Calculated properties

monoclinic CdPb4Se2Te3 (space group C2/m), pressure: 1.5 GPa by r2SCAN -> calculated minimum direct energy gap 1.078 eV
rhombohedral Br6PdSr (space group R-3) by r2SCAN -> calculated minimum direct energy gap 1.066 eV
tetragonal Ag2CdGeS4 (space group I-42m) by B1WC -> calculated minimum direct energy gap 1.463 eV [measured: Ag2CdGeS4 (orthorhombic, Pna2_1, Pna21): band gap 2.32 eV]
In2HfSiO7 (space group Cm) by LDA -> calculated minimum direct energy gap 2.678 eV
MgCd3STe3 (space group P3m1) by PBEsol+D3(BJ) -> calculated minimum direct energy gap 0.728 eV
AgZnGaSe3 (space group Cm) by HSEsol -> calculated minimum direct energy gap 0.991 eV
orthorhombic lithium trisilicate (Li2Si3O7) (space group Pbcm), -1.6% uniaxial deformation along [100] by HSE06 -> calculated minimum direct energy gap 7.272 eV, E_strained − E_unstrained 0.864 meV per atom, axial stress under uniaxial loading (tensile positive) -1.440 GPa
triclinic I2S2Zr (space group P-1) by rev-vdW-DF2 -> calculated minimum direct energy gap 1.176 eV
cubic AgF6GeTl (space group F-43m), in the NaTlGeF6 lattice by HSE06@PBE -> calculated minimum direct energy gap 4.920 eV
Ba2HgAs2 (space group Cmc21) by HSE06 -> calculated minimum direct energy gap 0.634 eV
monoclinic Pt2S2Se4Ti (space group Cm) by M06-SX -> calculated minimum direct energy gap 1.428 eV
C2H7N3O2 (space group P-1) by r²SCAN+D3(BJ) -> calculated minimum direct energy gap 4.050 eV
tetragonal Li2O2Sr (space group I4_1/amd) by revPBE0 -> calculated minimum direct energy gap 5.557 eV
tetragonal Cd2HgS4Sn (space group I-42m) by MN15 -> calculated minimum direct energy gap 3.495 eV, median of the energy distribution of optical transitions 7.217 eV
BeMg2SeTe2 (space group Imm2), +2.4% biaxial strain in the (010) plane, other dimensions held by HSEsol -> calculated minimum direct energy gap 2.578 eV, median of the energy distribution of optical transitions 5.930 eV
9R-ZnS (space group R3m) by HSE06 -> calculated minimum direct energy gap 3.337 eV, direction-averaged hole mass mh (harmonic mean) 0.435 mₑ [measured: ZnS (phase not stated): hole mass 0.58 m_e (300 K, zincblende and wurtzite not distinguished); ZnS (β, F-43m): band gap 3.6 eV (0 K)]